First-principles data

compound; space group; theory; result
Fe₃Br₈; C2/m; r2SCAN+U+rVV10; "average net Bader charge per Fe atom 1.35 e; average net Bader charge per Br atom -0.51 e"
WDyO₄Cl; C2/m; r2SCAN; "average net Bader charge per Dy atom 2.28 e; average net Bader charge per W atom 3.00 e; average net Bader charge per O atom -1.13 e; average net Bader charge per Cl atom -0.74 e"